Simulation summary

Q: What does the study of adsorption in HSE06 (starting from r²SCAN+rVV10's structures) give for the (100) surface of Ba2Ag2HfSe5 (space group C2/m) (slab: large)?
A: The adsorption energy of CO by HSE06 is -0.16 eV.

Q: What does the study of adsorption in HSE06 (starting from r²SCAN's structures) give for the CaGd4O7 (01-1) surface (space group #2)?
A: The adsorption energy of CO by HSE06 is -0.20 eV.

Q: What does the study of adsorption in HSE06 (starting from r²SCAN's structures) give for the Ag2HgGeTe4 (110) surface (space group #82)?
A: The adsorption energy of CO by HSE06 is -0.22 eV.

Q: What does the study of adsorption in HSE06 (starting from r²SCAN+rVV10's structures) give for the InSbTe3 (11-20) surface (space group #160)?
A: The adsorption energy of CO by HSE06 is -0.05 eV.

Q: What does the study of adsorption in HSE06 (starting from r²SCAN's structures) give for the Sr2ScCrAsO3 (001) surface (space group #129)?
A: The adsorption energy of CO by HSE06 is -0.57 eV.

Q: What does the study of adsorption in HSE06 (starting from r²SCAN's structures) give for the (110) surface of beta-MgMoO4 (space group C2/m)?
A: The adsorption energy of CO by HSE06 is -0.21 eV.

Q: What does the study of adsorption in HSE06 (starting from r²SCAN's structures) give for the AgGeSiP3 (010) surface (space group #9) (slab: large)?
A: The adsorption energy of CO by HSE06 is -0.31 eV.

Q: What does the study of adsorption in HSE06 (starting from r²SCAN's structures) give for the K3InP2 (010) surface (space group #72)?
A: The adsorption energy of CO by HSE06 is -0.19 eV.

Q: What does the study of adsorption in HSE06 (starting from r²SCAN's structures) give for the (114) surface of Y3Pt4Si4 (space group Immm)?
A: The adsorption energy of CO by HSE06 is -1.187 eV.

Q: What does the study of adsorption in HSE06 (starting from r²SCAN's structures) give for the BiScTe3 (11-20) surface (space group #160)?
A: The adsorption energy of CO by HSE06 is -0.63 eV.

Task: estimate the the study of adsorption in HSE06 (starting from r²SCAN's structures) result for the double perovskite Sr2CaMoO6 (10-1) surface.
Answer: adsorption energy of CO by HSE06 -1.30 eV

Q: What does the study of adsorption in HSE06 (starting from r²SCAN+rVV10's structures) give for the Ag2HgGeTeS3 (010) surface (space group #8)?
A: The adsorption energy of CO by HSE06 is -0.23 eV.

Task: estimate the the study of adsorption in HSE06 (starting from r²SCAN's structures) result for the (110) surface of β-Al2TiO5 (space group Cmcm) (slab: large).
Answer: adsorption energy of CO by HSE06 -0.49 eV

Q: What does the study of adsorption in HSE06 (starting from r²SCAN's structures) give for the (010) surface of InGaSeS2 (space group Cmc21)?
A: The adsorption energy of CO by HSE06 is 0.00 eV.

Q: What does the study of adsorption in HSE06 (starting from r²SCAN+rVV10's structures) give for the (0001) surface of LiTbS2 (space group R-3m)?
A: The adsorption energy of CO by HSE06 is -0.23 eV.

Q: What does the study of adsorption in HSE06 (starting from r²SCAN's structures) give for the Li3Al2VO6 (131) surface (space group #12)?
A: The adsorption energy of CO by HSE06 is -0.58 eV, the adsorption energy of H2O by HSE06 is -0.67 eV and the adsorption energy of CO less that of H2O by HSE06 is 0.09 eV.

Q: What does the study of adsorption in HSE06 (starting from r²SCAN+D4's structures) give for the GeSb4Se7 (0001) surface (space group #164)?
A: The adsorption energy of CO by HSE06 is -0.02 eV.

Q: What does the study of adsorption in HSE06 (starting from r²SCAN's structures) give for the (100) surface of liebenbergite (Ni2SiO4)?
A: The adsorption energy of CO by HSE06 is -0.01 eV.

Task: estimate the the study of adsorption in HSE06 (starting from r²SCAN's structures) result for the (010) surface of Cd2SnSiN4 (space group Pmn21).
Answer: adsorption energy of CO by HSE06 -0.66 eV

Task: estimate the the study of adsorption in HSE06 (starting from r²SCAN's structures) result for the (001) surface of Cs4Mn3Cl10 (space group I4/mmm).
Answer: adsorption energy of CO by HSE06 -0.05 eV

Task: estimate the the study of adsorption in HSE06 (starting from r²SCAN's structures) result for the LaTiTaO6 (210) surface (space group #33) (slab: large).
Answer: adsorption energy of CO by HSE06 -0.45 eV

Task: estimate the the study of adsorption in HSE06 (starting from r²SCAN+rVV10's structures) result for the (010) surface of Ag3SeF2 (space group Immm).
Answer: adsorption energy of CO by HSE06 -0.23 eV

Q: What does the study of adsorption in HSE06 (starting from r²SCAN+rVV10's structures) give for the UCl4F (110) surface (space group #87)?
A: The adsorption energy of CO by HSE06 is -0.01 eV.

Task: estimate the the study of adsorption in HSE06 (starting from r²SCAN's structures) result for the Hf7N8 (212) surface (space group #2).
Answer: adsorption energy of CO by HSE06 -1.046 eV